compound	space group	system	theory	remark	result
pristine m-HfO2(001)	-	ordered monolayer of the thiol C11H25NS (R-SH → RS* + H*, R = 11-aminoundecyl, H* on a surface anion), 2.53 molecules/nm², 2 per cell	rev-vdW-DF2	-	number of gauche bonds in the tails 1 per cell; mean number of bonds to the surface 2 per molecule; mean bond length from the molecule's S to the surface's Hf 2.71 Å
bare Rh(111)	-	ordered monolayer of the phosphonic acid C10H6F17O3P (R-PO(OH)2 → RPO3* + H2, R = 1H,1H,2H,2H-perfluorodecyl), 3.22 molecules per nm², 2 per cell	BEEF-vdW on rev-vdW-DF2 geometries	this kind of calculation missed its lab check; such changes were mostly too negative	change in work function on coating 1.32 eV
MoSi2	#180	C40 crystal, shear plane (11-21), shear direction [1-100], cell otherwise free to relax	RPBE	not checked against measurements; treated as a metal, though r2SCAN gives it a small gap	engineering shear strain at the peak stress 19.6 %
interstitial Cl in non-crystalline In-Zn oxide of metal ratio In:Zn = 2:1	-	-	HSE06 (relaxed in HSE06)	a learned potential made the glass; not checked against measurements; a lower hop is often missed; one hop doesn't show how mobile it is	standard deviation over sites of the lowest single-hop barrier (charge -1, Cl moves to another place) 0.85 eV
rutile TiO2	P42/mnm	Rh on Ti's site, net spin 1 μB at charge 0 and 0 μB at charge -1	r²SCAN	depends on the cell's size; such barriers missed their lab check, and real ones can be far lower	classical capture barrier from the configuration-coordinate curves (electron capture at charge 0) 0.40 eV; Marcus capture barrier (electron capture at charge 0) 0.39 eV
reaction O2* → 2 O* on Ru(10-15) precovered with 1.2 dmpd per nm²	-	1.69 nm² cell, dmpd: 2,4-dimethylpentadienyl	harmonic transition-state theory on RPBE//rev-vdW-DF2	any barrier to entering the layer is left out	log10 of the reaction probability per collision from the gas (300 °C, if the layer doesn't block it) 0.0
hydrogen-passivated silicon (001) 2×1 surface at +1.5% strain parallel to the surface	-	reaction Si3H8(g) + H* → SiH3* + Si2H6(g) (exchange with a surface group; the molecule's Si atom gives one of its own H atoms to the leaving group, and takes the surface's) at a surface Si atom, in-plane supercell area 2.44 nm²	transition-state theory on r²SCAN+rVV10	not checked against measurements	log10 of the rate constant of crossing the barrier in s⁻¹ (from the adsorbed state, 800 °C) 4.1; log10 of the rate constant of crossing the barrier in s⁻¹ (from the adsorbed state, 1000 °C) 5.6
alpha-quartz SiO2	#154	potassium–carbon complex (K_i–C_O), spin magnetic moments of 1 and 0 μB in charge states 0 and -1, respectively	HSE	from an extrapolated curve; such barriers missed their lab check, and real ones can be far lower	classical capture barrier from the configuration-coordinate curves (hole capture at charge -1) 2.17 eV
hexagonal BN	-	vacancy–silicon complex (VN–SiB), at the measured lattice, charge -2, atom: N with 2 B at 1.42 Å and 1 Si at 1.96 Å, 2.0 Å from the defect	r²SCAN	-	Bader charge of N (ground state) -2.20 e; change in the Bader charge of N (from the perfect crystal) 0.02 e
pseudomorphic Al0.25Ga0.75N on GaN(0001)	-	Ga atom (bonded to 3 N at 1.95 to 2.00 Å; 1.9 Å from the defect's centre; 3.5 Å into the GaN from the interface at the Ga face (0001) of GaN) at an N vacancy (charge 0; spin moment 1 μB; 4.2 Å into the GaN from the interface at the Ga face (0001) of GaN) in a stack	PBEsol ΔSCF on HSE06 geometries	atoms' shifts narrowly missed their lab check; one small model of the interface; the alloy is an ordered stand-in; the mean of any spin-split line	core-level Ga 2p binding-energy shift (relative to the mean line inside the GaN without the defect) -0.20 eV
InP	#216	ordered alloy with Ga substituting for 1 of 8 In atoms, charge-neutral In7GaP8 cell with F-43m symmetry, under [111] uniaxial tensile stress, remaining stresses zero	r²SCAN	not checked against measurements; earlier instabilities weren't tested	ideal tensile strength (first peak of the true stress) 11.9 GPa; engineering tensile strain at the peak stress 13.8 %; change in the ideal tensile strength from the pure host's -5.4 %
Pca2₁ HfO2 with 6.25% Lu on cation sites, compensated by vacancies on 1.56% of O sites	-	(111) film, 0% biaxial strain, Hf30Lu2O63 SQS cell, single domain, axis 1 = long axis, axis 3 ∥ P (fluorite reference)	r²SCAN	not checked against measurements	elastic constant C44 90 GPa; elastic constant C55 83 GPa; elastic constant C66 122 GPa